First-principles data

Q: What does r2SCAN give for PbGe3O8 (No. 12) (uniaxial [010] strain of +0.8%)?
A: The longest distance from Pb to its first shell of neighbours is 2.137 Å and the mean transverse strain is -0.295 %.

Task: estimate the PBEsol result for Ta4VPd (No. 38).
Answer: volume 16.3 Å³/atom